According to r²SCAN+rVV10, (cyclopentadienyl)tris(dimethylamido)hafnium adsorbed on a full inhibitor layer of butanethiol (bound by BuSH + OH* → C4H9S* + H2O; 3.3 per nm²) on amorphous HfO2 surface with an OH density of 6.7 nm⁻² (1.19 nm² supercell) (remark: one patch of a glass that a learned potential made) has a shortest distance from the molecule's H to an inhibitor's S of 2.72 Å, a Δz of the precursor's Hf from the undisturbed layer's top heavy atom, positive above it of 1.2 Å and a net Bader charge of the adsorbed molecule of 0.00 e.
According to r²SCAN+rVV10, a Mo atom (in ClMoO2; bonded to 2 O and Cl, and to 2 W of the surface) of reacted MoO2Cl2 (split into ClMoO2 (on W) and Cl (on W)) on clean W(110) (adsorbed at an areal density of 0.88/nm²) (remark: other products may be lower) has a smallest bonded Mo–O distance of 1.86 Å, a maximum bond distance r_max(Mo–O) of 1.87 Å, a r(Mo-Cl) of 2.42 Å, a shortest adsorbate–surface Mo–W distance of 2.67 Å, a maximum bond length r_max(Mo–W_surf) of 3.04 Å and a z coordinate relative to the highest non-hydrogen atom of the slab without adsorbate of 2.1 Å.
At the HISS + transition-state theory with r²SCAN prefactors level, interstitial hydrogen in amorphous indium gallium zinc oxide (In:Ga:Zn = 2:3:1) (site-averaged) (remark: a learned potential made the glass; not checked against measurements) shows a log10 proton hopping rate [s⁻¹], lowest-Ea jump to a neighboring O, charge +1, 100 °C of 4.7, a log10 proton hopping rate [s⁻¹], lowest-Ea jump to a neighboring O, charge +1, 250 °C of 7.0 and a log10 proton hopping rate [s⁻¹], lowest-Ea jump to a neighboring O, charge +1, 400 °C of 8.3.
At the RPBE//rev-vdW-DF2 level, the surface reaction CH2CHC(CCH)CHC* + O* ⟶ CHCHC(CCH)CHC* + OH* on the Ru(10-15) slab shows an activation barrier with respect to the separately adsorbed reactants of 1.84 eV.
According to r²SCAN, Pd incorporated on the Ti sublattice in rutile (titanium(IV) oxide) has a nearest-neighbour Pd–O distance, charge state -1 of 2.02 Å, a magnitude of the Pd displacement from its lattice site for defect charge -1 of 0.01 Å, a nearest-neighbour Pd–O distance, charge state -2 of 2.08 Å, a magnitude of the Pd displacement from its lattice site for defect charge -2 of 0.00 Å, a nearest-neighbour Pd–O distance, charge state -3 of 2.10 Å and a magnitude of the Pd displacement from its lattice site for defect charge -3 of 0.00 Å.
At the r²SCAN with a full core hole level, an O atom (neighbours Ga at 1.84 Å (which has 3 O), Zn at 1.95 Å (5 O), Zn at 1.98 Å (5 O); 2.53 Å from the defect) at an O vacancy (charge 0; the missing O was bonded to 1 In, 1 Ga and 2 Zn; nearest metals Ga at 1.5 Å, Zn at 1.7 Å, In at 2.3 Å, Zn at 2.6 Å and Zn at 3.3 Å) in non-crystalline InGaZnO4 (1 eV line broadening, absolute energy scale set by the measured peak of ZnO) (remark: such values missed their lab check; a learned potential made the glass) shows an O K-edge XAS peak position (5th of 5 peaks) of 546.6 eV.
According to PBE0-D3(BJ)/SMD//B3LYP-D4, the Ga(OH)2(H2O)-AsH2 + H2O2 reaction in water (Ga–As bond oxidation, cluster model of GaAs) (microsolvated by 3 additional H2O, etchant at 1 M, multistep oxidative route, not the lowest identified) (remark: this method missed its lab check; the metal has fewer neighbors than in many solids, so may react far more easily than its film; the metal may hold too few waters; ωB97M-V's barriers on metals are below measured ones) has a Gibbs free energy barrier at 25 °C (largest rise from the reactants or any preceding minimum) of 96.6 kJ mol⁻¹.
According to GGA-PBEsol, AlN (wurtzite), Li content 2.08% and Ti content 4.17% of cation sites (unstressed, disorder represented by a single Al45Ti2LiN48 quasirandom cell) has an open-circuit LA velocity along c, vL^D of 10.35 km/s.
At the HSE06-D3(BJ)//r²SCAN+rVV10 level, the reaction [C5H7O2]* + Mo(NMe2)4 → NMe2* + [C5H7O2]Mo(NMe2)3* (Mo(NMe2)4 = tetrakis(dimethylamido)molybdenum) at a full inhibitor layer of acetylacetone (enol) (bound by Hacac + OH* → C5H7O2* + H2O; 3.6 per nm²) on amorphous Al2O3 with 7.2 OH per nm² (1.11 nm² cell) (remark: not checked against measurements; in the adsorbed product the ligand only bridges to the surface; one patch of a glass that a learned potential made; the slab has a lower form) shows a final-state energy with products adsorbed, relative to reactants at infinite separation of 1.82 eV.
At the r²SCAN+rVV10 level, a surface Si atom (bonded to 3 C, and to C of the adsorbate; level with the adsorbate-free surface's top heavy atom) beside reacted CF2 (turned into CHF2 (with H from the slab, on Si)) on Si-terminated (0001) surface of 4H-SiC with one hydrogen atom adsorbed on each terminal Si (adsorbed at an areal density of 1.02/nm²) (remark: other products may be lower) shows a r(Si-C) of 1.88 Å and a r(Si_surf–C_ads) of 1.94 Å.
At the GGA-PBEsol level, the band of the Si-Cl stretch of Cl bonded to Si (one mode per cell) at the reacting site before the step SiH2Cl* → SiH* + HCl(g) (at two bonded surface atoms (Si-SiH2Cl and Si-H)) on otherwise H-covered Si(110) (1.3 nm² cell) (remark: not checked against measurements; rough, from few k-points) shows an infrared intensity per cell, sum of the two in-plane polarizations of 42 km/mol.
At the ωB97X-D3(BJ) level, the gas-phase abstraction RuCl2(CO)3 + SiH3 → RuCl(CO)3 + SiH3Cl shows a Hirshfeld charge of Ru in the first product of 0.29 e, a length of the newly formed Si–Cl bond in the second product of 2.05 Å, a second-product Mayer bond order for the newly created Si–Cl bond of 1.13 and a q(Si) (Hirshfeld, second product) of 0.34 e.